formula  symmetry  system  functional  result
Nb2RhCo  P4/mmm  (110) surface, 7.9 Å film  r2SCAN  electronic density of states near the Fermi level (within about 0.2 eV) 1.008 states/eV per atom
tetragonal TiBi  P4/nmm  sheet, 3 ML  LDA  electronic density of states near the Fermi level (within about 0.2 eV) 0.835 states/eV per atom
trigonal Ta2CrC3  P-3m1  substitutional copper impurity at the chromium site (Cu(Cr)), sublattice concentration 1/8  PBEsol  electronic density of states near the Fermi level (within about 0.4 eV) 0.457 states/eV per atom; electron spin polarization in an energy window around E_F 22.21 %; net spin magnetization integrated over the cell 10.33 μ_B; maximum site-projected spin moment 1.532 μ_B
monoclinic NaLiZnO2  C2/m  (100) facet, slab thickness = 10.5 Å  HSE06  γ_surf 0.48 J/m2
tetragonal IrPd2Zn5  I4/mmm  neutral vacancy on the iridium sublattice (V(Ir)), calculated in a cell of 32 atoms  HSE06  electronic density of states near the Fermi level (within about 0.4 eV) 0.235 states/eV per atom
monoclinic Pb3CdSeTe3  Cm  -  BEEF-vdW  hole effective mass m_h* harmonically averaged over directions 0.286 m₀
Ag2ZnSiS4  Pmn21  -  PBEsol  E_form -0.51 eV/atom
orthorhombic MoPt2Si3  Pmc2_1  -  PBEsol  electronic density of states near the Fermi level (within about 0.4 eV) 0.205 states/eV per atom
orthorhombic Mg3Ag2Ga9  Immm  -  PET-OMAD-S (machine-learned potential)  G_VRH 12.28 GPa; Young's modulus (Voigt–Reuss–Hill average) 34.54 GPa; isotropic Poisson ratio (VRH) 0.407
EuTiO3Cl  -  (100) film, approx. thickness 9 Å, Se instead of the outermost O  HSE12  ionisation energy 7.01 eV
La3InO6  Cmc21  Cd substituting for In, 1 in 4  HSE06  theoretical widest DOS gap near the Fermi level E_F 2.230 eV; theoretical energy of the lowest unoccupied state relative to the highest occupied state 2.007 eV; net spin magnetization integrated over the cell 1 μ_B; maximum site-projected spin moment 0.628 μ_B
tetragonal SrAg2GeSi  I4mm  (100) facet, slab thickness = 6.6 Å  rev-vdW-DF2  theoretical E_gap 0.00 eV
tetragonal Y5PdCu4  P4/mmm  -  HISS  theoretical E_gap 0.00 eV
Ni2AgSn4  R-3m  Pt substituting for Ni, 1 in 8  r2SCAN  ΔE_sub -0.79 eV
monoclinic Mo3Al8  C2/m  -  HSE06  electronic density of states near the Fermi level (within about 0.4 eV) 0.071 states/eV per atom
trigonal Cs2PtF6  P-3m1  (11-20) facet, slab thickness = 12.4 Å  r2SCAN  γ_surf 0.34 J/m2